Compound & System & Theory & Remark & Result \\
\hline
polar orthorhombic (Pca21) Hf0.5Zr0.5O2 with Eu on 18.8% of the cation sites and compensating vacancies on 4.69% of the O sites & stress-free, one quasi-random Hf13Zr13Eu6O61 cell, single domain, axis 1 the long one and 3 along the polarization as counted from fluorite & DFT-HSE06 & not checked against measurements; the polar phase is strongly distorted; a more distorted form of the stress-free polar phase is lower & 33 component of the piezoelectric stress tensor e -0.46 C m⁻²; 31 component of the piezoelectric stress tensor e -0.22 C m⁻²; 32 component of the piezoelectric stress tensor e -0.46 C m⁻²; 15 component of the piezoelectric stress tensor e -0.02 C m⁻²; 24 component of the piezoelectric stress tensor e 0.56 C m⁻² \\
wurtzite-structure GaN with an overall cation-site Sc fraction of 16.7% and the dopants placed only in every other basal plane & single-domain configuration, supercell of Ga40Sc8N48, σij = 0 for all components & DFT (LDA) & not checked against measurements & 33 component of the piezoelectric stress tensor e 1.11 C m⁻²; 31 component of the piezoelectric stress tensor e -0.47 C m⁻²; 15 component of the piezoelectric stress tensor e -0.32 C m⁻²; e31,f -0.87 C m⁻² \\
wurtzite AlN co-doped with Ga (4.17% of cation sites) and La (4.17% of cation sites) & stress-free, Al44Ga2La2N48 SQS supercell, one configuration, monodomain & DFT-PBEsol & not checked against measurements & 33 component of the piezoelectric stress tensor e 1.57 C m⁻²; 31 component of the piezoelectric stress tensor e -0.61 C m⁻²; 15 component of the piezoelectric stress tensor e -0.45 C m⁻²; e31,f -1.12 C m⁻² \\
wurtzite GaN co-doped with Be (8.33% of cation sites) and Sn (8.33% of cation sites) & stress-free, Ga40Be4Sn4N48 SQS supercell, one configuration, monodomain & r2SCAN+rVV10 & not checked against measurements & 33 component of the piezoelectric stress tensor e 0.82 C m⁻²; 31 component of the piezoelectric stress tensor e -0.45 C m⁻²; 15 component of the piezoelectric stress tensor e -0.30 C m⁻²; e31,f -0.65 C m⁻² \\
o-HfO2 (Pca2₁, polar) & coherently strained (011) film, +2% biaxial, single ferroelectric domain, 1-axis long, 3-axis parallel to the fluorite-referenced polarization & DFT-r2SCAN & not checked against measurements & 33 component of the piezoelectric stress tensor e -1.73 C m⁻²; 31 component of the piezoelectric stress tensor e -3.48 C m⁻²; 32 component of the piezoelectric stress tensor e -1.94 C m⁻²; 15 component of the piezoelectric stress tensor e -0.67 C m⁻²; 24 component of the piezoelectric stress tensor e 0.50 C m⁻² \\
wurtzite Al0.67Sc0.33N with Mg on 18.8% of the cation sites and compensating vacancies on 6.25% of the N sites & stress-free, Al23Sc16Mg9N45 SQS supercell, one configuration, monodomain & DFT-r2SCAN & not checked against measurements & 33 component of the piezoelectric stress tensor e 2.70 C m⁻²; 31 component of the piezoelectric stress tensor e -0.50 C m⁻²; 15 component of the piezoelectric stress tensor e -0.18 C m⁻²; e31,f -2.90 C m⁻² \\
Te-alloyed polar Pca2₁ HfO2 with Te on 6.25% of cation sites & zero external stress, one Hf30Te2O64 SQS supercell, one domain, index 1 for the long axis and 3 for the polar axis, pointing along P relative to fluorite & DFT (LDA) & not checked against measurements & 33 component of the piezoelectric stress tensor e -1.19 C m⁻²; 31 component of the piezoelectric stress tensor e -1.37 C m⁻²; 32 component of the piezoelectric stress tensor e -1.25 C m⁻²; 15 component of the piezoelectric stress tensor e -0.21 C m⁻²; 24 component of the piezoelectric stress tensor e 0.64 C m⁻² \\
polar Pca2₁ phase of Hf0.5Zr0.5O2 with 6.25 cat.% Gd and compensating vacancies on 1.56% of O sites & single-domain (001) epitaxial film at +1% in-plane biaxial strain, single Hf15Zr15Gd2O63 SQS, 1 ∥ long axis, 3 ∥ polarization defined relative to the fluorite phase & DFT-r2SCAN & not checked against measurements & 33 component of the piezoelectric stress tensor e -1.63 C m⁻²; 31 component of the piezoelectric stress tensor e -2.28 C m⁻²; 32 component of the piezoelectric stress tensor e -1.74 C m⁻²; 15 component of the piezoelectric stress tensor e -0.42 C m⁻²; 24 component of the piezoelectric stress tensor e 0.55 C m⁻² \\
wurtzite AlN with Gd on 16.7% of the cation sites & (0001) film at 0% biaxial strain, one quasi-random Al40Gd8N48 cell, single domain & DFT-r2SCAN & not checked against measurements & 33 component of the piezoelectric stress tensor e 1.54 C m⁻²; 31 component of the piezoelectric stress tensor e -0.66 C m⁻²; 15 component of the piezoelectric stress tensor e -0.39 C m⁻²; e31,f -1.24 C m⁻² \\
polar Pca2₁ phase of ZrO2 with 6.25 cat.% In and compensating vacancies on 1.56% of O sites & single-domain (001) epitaxial film at -2% in-plane biaxial strain, single Zr30In2O63 SQS, 1 ∥ long axis, 3 ∥ polarization defined relative to the fluorite phase & DFT (LDA) & not checked against measurements; functionals disagree widely & 33 component of the piezoelectric stress tensor e -0.93 C m⁻² \\
polar Pca2₁ phase of ZrO2 with 6.25 cat.% Sr and compensating vacancies on 3.12% of O sites & single-domain (001) epitaxial film at +2% in-plane biaxial strain, single Zr30Sr2O62 SQS, 1 ∥ long axis, 3 ∥ polarization defined relative to the fluorite phase & DFT-PBEsol & not checked against measurements & 33 component of the piezoelectric stress tensor e -2.00 C m⁻²; 31 component of the piezoelectric stress tensor e -2.42 C m⁻²; 32 component of the piezoelectric stress tensor e -2.28 C m⁻²; 15 component of the piezoelectric stress tensor e -0.67 C m⁻²; 24 component of the piezoelectric stress tensor e 0.41 C m⁻² \\
polar orthorhombic (Pca21) Hf0.5Zr0.5O2 with Ca on 6.25% of the cation sites and compensating vacancies on 3.12% of the O sites & (001) film at 0% biaxial strain, one quasi-random Hf15Zr15Ca2O62 cell, single domain, axis 1 the long one and 3 along the polarization as counted from fluorite & r2SCAN+rVV10 & not checked against measurements & 33 component of the piezoelectric stress tensor e -1.20 C m⁻²; 31 component of the piezoelectric stress tensor e -0.91 C m⁻²; 32 component of the piezoelectric stress tensor e -1.56 C m⁻²; 15 component of the piezoelectric stress tensor e -0.14 C m⁻²; 24 component of the piezoelectric stress tensor e 0.60 C m⁻² \\